1. diamond cubic Si in Fd-3m, vacancy of Si next to interstitial Li, net spin 2 μB at charge -1 and 1 μB at charge -2: DD-r²SCAN (remark: the spin is unsure) mass-weighted atomic displacement between the relaxed -1 and -2 charge states 1.69 amu^½ Å, max. atomic displacement, -1/-2 0.22 Å
2. dehydrated amorphous SiO2 surface exposing strained silicon atoms and bearing 1.4 free OH groups per square nanometer, Al atom (in C4H10Al; bonded to 2 C, and to O of the surface) of reacted AlEt3 (split into C4H10Al (on O) and C2H5 (on Si)), coverage 0.69 per nm²: PBEsol ΔSCF on r²SCAN+rVV10 geometries (remark: not checked against measurements; one small patch, and a learned potential made the glass; the surface is metastable, as it has a lower form; other products may be lower) shift in Al 2p3/2 binding energy from that of Al bonded to 3 C in triethylaluminium vapour 0.41 eV
3. gas-phase reaction HfCl3(NHEt) → HfHCl3 + HN=CHMe: transition-state theory on ωB97M(2)//PBE0-D3(BJ) (remark: not checked against measurements; the saddle lies below the separated products) common logarithm of the unimolecular rate coefficient in the high-pressure limit (s⁻¹), 200 °C -6.5, common logarithm of the unimolecular rate coefficient in the high-pressure limit (s⁻¹), 300 °C -2.7, common logarithm of the unimolecular rate coefficient in the high-pressure limit (s⁻¹), 400 °C -0.4
4. Si-O bond breaking by H2O, with assistance from HF, in the water-solvated Si(OSiH3)2(OH)-OSiH3 cluster model of SiO2, 3 further explicit waters, etchant at 1 mol/L, an alternative to the lowest path found, associative path: LC-ωPBE-D3(BJ)/SMD//B3LYP-D4 (remark: this method missed its lab check) Gibbs energy of activation at 25 °C taken as the largest increase from the reactants or any preceding minimum 86.2 kJ/mol
5. Mn at the Σ9 (221)[1-10] symmetric tilt boundary in face-centred cubic Ir, substituting for Ir, 2.25 solute atoms per nm²: r²SCAN + Landauer transport (remark: this method missed its lab check on pure metals' clean boundaries; what a magnetic solute adds depends strongly on the functional; may not be converged) spin-up areal resistance 1.45 fΩ m², spin-down resistance-area product 1.62 fΩ m²
6. MoO2I2 adsorbed on Si-terminated t-MoSi2(112): detailed balance with unit sticking on rev-vdW-DF2 (remark: this method missed its lab check on binding energies; the surface itself rearranges; some starts fell apart, so it may be short-lived) log10 of the desorption rate constant in s⁻¹ at 200 °C -15.6, log10 of the desorption rate constant in s⁻¹ at 300 °C -9.7, log10 of the desorption rate constant in s⁻¹ at 400 °C -5.6
7. melt-quenched amorphous InGaZnO4 (quench rate 3 K/ps), In atom (bonded to 6 O; to 5 O without the defect; 2.86 Å from the defect) at interstitial H (charge -1; as a hydroxyl; nearest metals Zn at 2.5 Å, Ga at 2.7 Å, Ga at 2.8 Å, Zn at 2.8 Å and In at 2.9 Å): HSE06 on r²SCAN geometries (remark: such values missed their lab check, which had only other elements; a learned potential made the glass; metals trap two of the electrons, and in HSE06 such forms are almost never as stable as charge +1) C_Q (e²qQ/h) of ¹¹⁵In 67 MHz
8. ferroelectric orthorhombic phase of HfO2 with 50% Zr on cation sites, the dopants filling neighbouring cation layers perpendicular to [100] one after another, stress-free, Hf16Zr16O64 cell, lowest unconstrained path found for polarization reversal in 32 formula units: DFT (r2SCAN) (remark: not checked against measurements) switching barrier Eb 60.4 meV per formula unit
9. amorphous Ga-Zn mixed oxide with a molar Ga-to-Zn ratio of 1:5, O vacancy holding one H (charge 0; as H on metal; the missing O was bonded to 1 Ga and 3 Zn; nearest metals Ga at 1.7 Å, Zn at 2.1 Å, Zn at 2.1 Å, Zn at 2.5 Å and Ga at 3.2 Å): HSE06 on r²SCAN geometries (remark: not checked against measurements; a learned potential made the glass; this form is never the stable one in HSE06) square root of the second central moment of the full EPR spectrum due to In, Ga and H hyperfine interactions 89.1 mT, rms width of the whole ESR spectrum from In, Ga and H hyperfine coupling with the dominant nucleus omitted 1.1 mT, spin PR (fraction of the ~150-atom supercell) 0.034
10. 5-layer stack of WSe2 in AbA BcB CbC BaB AbA stacking, sites lettered from the bottom, anions in capitals: optB86b-vdW (remark: not checked against measurements) valence band edge referenced to the upper vacuum level -5.083 eV, conduction band minimum relative to the top vacuum level -4.023 eV
11. reaction Ru(PhEt)(chd)* + O* → Ru(cyclo[CH2CHCHCHCHCH])(PhEt)* + OH* on Ru(10-15), PhEt: ethylbenzene, chd: 1,3-cyclohexadiene: harmonic transition-state theory on r²SCAN+rVV10//rev-vdW-DF2 (remark: the same calculation in rev-vdW-DF2 missed its lab check on barriers; a bond is so stretched that an adsorbate may be little more than its pieces; the barrier may be far too high, as the path may not begin at the reactant's lowest pose) lg(kf/s⁻¹) at 200 °C, site-normalised, unit coverages -2.1, lg(kf/s⁻¹) at 300 °C, site-normalised, unit coverages 0.6, lg(kf/s⁻¹) at 400 °C, site-normalised, unit coverages 2.4
12. non-crystalline HfO2 with 6.7 surface OH groups per square nanometer, reaction C2H2N3* + H* → triazole at a full inhibitor layer of 1,2,4-triazole (bound by triazole + OH* → C2H2N3* + H2O; 4.2 per nm²), 1.19 nm² cell: transition-state theory on HSE06-D3(BJ)//r²SCAN+rVV10 (remark: r2SCAN+rVV10 missed its lab check on layers' densities and losses; one patch of a glass that a learned potential made; other bonds change too) Arrhenius Ea,fwd at 250 °C 1.01 eV, 250 °C rate constant in the forward direction, as log10(k/s⁻¹) 3.9, log10(k_rev/s⁻¹) at 250 °C 5.6, Arrhenius activation energy for product desorption into the gas phase at 250 °C 1.48 eV, log10 k_des (k_des in s⁻¹) for the gaseous product at 250 °C 3.0
13. α-Al2O3(0001) (hydroxylated, bridging OH: 15.3 nm⁻²), band of the O-H stretch of OH bonded to two Al (the lower in wavenumber of 2 such; 3 modes per cell) at the reacting site before the step O-H* + MoF6 → O-MoF5* + HF, 1.4 nm² cell: DFT (PBEsol) (remark: such values missed their lab check in r2SCAN+rVV10) intensity-weighted band centre (harmonic) 3675 cm⁻¹
14. gas-phase reaction AlCl2(OMe) → AlHCl2 + HCHO: PBE0-D3(BJ) (remark: not checked against measurements) heat of reaction at 298 K (ΔH, negative if exothermic) 218.0 kJ/mol, ΔS_rxn at 298 K and 1 bar 144 J/(mol K)
15. non-crystalline In–Ga–Zn oxide with [In]:[Ga]:[Zn] = 3:1:1, O atom (bonded to 4 In; 3.18 Å from the defect) at an O vacancy (charge 0; the missing O was bonded to 3 In; nearest metals In at 1.7 Å, In at 1.8 Å, In at 2.2 Å, In at 3.2 Å and Ga at 3.6 Å): HSE06 on r²SCAN geometries (remark: such values missed their lab check; a learned potential made the glass) ¹⁷O quadrupolar coupling constant C_Q 1.79 MHz
16. an N dangling bond (backed by two Si) near the interface of Si3N4 on the polar faces of Al0.25Ga0.75N, 1.8 Å into the amorphous Si3N4 from interface 2, the N face, (000-1), of Al0.25Ga0.75N against Si3N4, total charge 0, reaction: among the atoms of N• + H2, a step that breaks N-H and N-H and forms N-Si, N-H and Si-H: r²SCAN+rVV10 + transition-state theory with a kT/h prefactor (remark: one path at one site in one model; a more direct path may be much lower; the products have a lower arrangement; not checked against measurements) log10 of the backward rate constant in s⁻¹, including ZPE correction, at 125 °C 9.6, log10 of the backward rate constant in s⁻¹, including ZPE correction, at 400 °C 11.2
17. gas-phase reaction Al(C2H5)2(CH3) → Al(C2H5)2 + CH3: r²SCAN+rVV10//PBE0-D3(BJ) (remark: not checked against measurements) ΔH_rxn at 298 K 319.6 kJ/mol
18. extra antimony atom in fluorosilicate glass (SiOF) with F content of 7%, charge +2, Fermi level at mid-gap, mean over cells' lowest sites: DFT (r2SCAN) (remark: not checked against measurements; the glass is a bond-switching model) solution energy with respect to elemental bulk Sb 5.05 eV, solution energy relative to a free Sb atom 2.51 eV
19. Cu2O(100) surface bearing 5.6 bridging OH groups per nm², representing the native oxide of copper, reaction CoCp2 → C10H9Co* + H* (by C-H scission; CoCp2 = bis(cyclopentadienyl)cobalt), 1.43 nm² cell, gas at 10 Pa: transition-state theory on HSE06-D3(BJ)//r²SCAN+rVV10 (remark: r2SCAN+rVV10 missed its lab check on sticking probabilities; a by-product's leaving isn't counted; a higher saddle may lie on the way; the product can fall back, so it assumes a further step that takes 1 s; with estimated vibrations) log10 of the site-normalized net reaction rate in s⁻¹ at 150 °C, with competing channels neglected -8.3, log10 of the site-normalized net reaction rate in s⁻¹ at 250 °C, with competing channels neglected -6.9, log10 of the site-normalized net reaction rate in s⁻¹ at 350 °C, with competing channels neglected -7.0, log10 of the site-normalized net reaction rate in s⁻¹ at 450 °C, with competing channels neglected -7.9
20. a Ge dangling bond (backed by two Si and one Ge) near the interface of SiO2 on relaxed Si0.25Ge0.75(001), 1.4 Å into the Si0.25Ge0.75 from interface 1: hybrid DFT (HSE06) (remark: one site in one model; one charge is only metastable; this method failed its lab check on Si and SiC) defect transition level above the valence band of Si0.25Ge0.75 for charge +1 → 0, without lattice relaxation after the transition 0.23 eV, Franck-Condon relaxation energy in charge state 0 after the vertical transition from +1 0.27 eV, defect transition level above the valence band of Si0.25Ge0.75 for charge 0 → +1, without lattice relaxation after the transition -0.37 eV, Franck-Condon relaxation energy in charge state +1 after the vertical transition from 0 0.33 eV, ΔQ between the relaxed geometries of charge states +1 and 0 3.9 amu^½ Å
21. stack of MoSe2, MoSe2 and WSe2 (bottom to top) in AbA CaC BcB stacking, sites lettered from the bottom, anions in capitals, strained to a common lattice: optB86b-vdW (remark: not checked against measurements) lattice parameter a 3.293 Å, interlayer binding energy Eb per interface 24.95 meV/Å², electrostatic potential offset between vacuum plateaus (top minus bottom) 144.2 mV, out-of-plane 2D polarization (positive upward) 1.277 pC/m
22. near-interface Ge dangling-bond defect backed by one Ge and two Si at SiO2 on relaxed Si0.75Ge0.25(001), 1.4 Å into the Si0.75Ge0.25 from interface 1, Fermi level at the VBM of Si0.75Ge0.25, against H2 molecules: HISS (remark: one site in one model; not checked against measurements) defect formation energy from the H-passivated site, charge state +1 0.59 eV, defect formation energy from the H-passivated site, charge state 0 0.87 eV, defect formation energy from the H-passivated site, charge state -1 1.96 eV
23. baddeleyite (ZrO2), substitutional Os on the Zr site (OsZr), net spin 1 μB at charge -3 and 0 μB at charge -4, in a metastable form at charge -3: HISS (remark: one charge is never the lowest (negative U); the host also self-traps holes; such values missed their lab check) photon energy of vertical emission on hole capture at charge -4, if radiative 3.96 eV, vertical photoionisation energy for hole release from charge state -3 5.93 eV
24. H-terminated Si0.5Ge0.5(100)-(2×1) (one H per dimer atom), band of the bend of GeH bonded to Ge and two Si (2 modes per cell) at the reacting site before the step Si-H* + Hf(NMe2)4 → Si-Hf(NMe2)3* + HNMe2, 1.2 nm² cell: DFT (PBEsol) (remark: one random arrangement of the alloy) intensity-weighted band centre (harmonic) 538 cm⁻¹
25. clean GaN (11-20) facet, reaction Sc (adatom) + Ga (top layer) → Sc (top layer) + Ga (adatom) (an adatom's exchange into the top layer), 1.14 nm² cell: transition-state theory on HSE06-D3(BJ)//r²SCAN+rVV10 (remark: not checked against measurements) log10(k/s⁻¹) from an intermediate at 700 °C 11.7, log10(k/s⁻¹) from an intermediate at 900 °C 11.8, log10(k/s⁻¹) from an intermediate at 1100 °C 11.9
26. gaseous W(CO)(PH3)⁺, cation of: carbonyl(phosphine)tungsten: ωB97M-V//ωB97X-D3(BJ) GS spin multiplicity 6
27. non-crystalline In–Ga–Zn oxide with [In]:[Ga]:[Zn] = 3:2:1, O atom (bonded to 1 In and 2 Ga at 1.84 to 2.13 Å), defect-free, quenched sample 2: LAK on r²SCAN geometries (remark: such values missed their lab check; a learned potential made the glass) ¹⁷O quadrupolar coupling constant C_Q -4.43 MHz
28. reaction Si2H6* + Cl* → SiH3SiH2* + HCl* on the Cu(111) surface: r²SCAN+rVV10//rev-vdW-DF2 (remark: the same calculation in rev-vdW-DF2 missed its lab check; an adsorbate has partly split; the top lies below the separated reactants or products) reaction barrier referenced to the separately adsorbed reactants 1.23 eV
29. 4H-SiC(0001), with one OH on each top Si atom, Cl atom (in Cl3Hf; bonded to Hf; one of 3 alike) of the adsorbed product of the step O-H* + HfCl4 → O-HfCl3* + HCl, coverage 1.02 per nm²: r²SCAN on r²SCAN+rVV10 geometries (remark: an idealized termination; the product may have lower forms) ground-state QTAIM charge of Cl -0.60 e, net Bader charge of the core-ionized chlorine atom, core-hole charge included 0.11 e, Bader electrons gained by the adsorbate upon core-hole creation (overestimates the charge transfer) 0.17, CLS_max − CLS_min for Cl 2p3/2 over like atoms (initial state) 0.32 eV
30. clean AlAs (110) facet, reaction Ga (adatom) + Al (top layer) → Ga (top layer) + Al (adatom) (an adatom's exchange into the top layer), 1.36 nm² cell: r²SCAN+rVV10 E_ZPE(TS) − E_ZPE(initial state) -0.01 eV, ΔE_ZPE of the reaction 0.00 eV
31. the aqueous cleavage of the Si-N bond of Si(NH2)3-NH2 (a cluster model of silicon nitride) by water (helped by NH3), 3 further explicit waters, etchant at 1 mol/L, associative path: PBE0-D3(BJ)/SMD//B3LYP-D4 (remark: this method missed its lab check; in ωB97M-V/SMD it lies below a neighboring minimum, so is no barrier from that side) ΔG‡(TS1) vs. separated reactants (Si–O formation + H transfer, 25 °C) 55.4 kJ/mol, ΔG(separated reactants → TS2) at 25 °C (H transfer) 53.3 kJ/mol
32. bare CoSi2(111), ending in a Si-Co-Si trilayer, Cl atom (bonded to Ta, and to Si of the surface; one of 2 alike) of intact adsorbed TaCl5, coverage 0.91 per nm²: r²SCAN on r²SCAN+rVV10 geometries (remark: at best metastable, as a reacted form is lower) ground-state QTAIM charge of Cl -0.69 e, net Bader charge of the core-ionized chlorine atom, core-hole charge included -0.09 e, Bader electrons gained by the adsorbate upon core-hole creation (overestimates the charge transfer) 0.53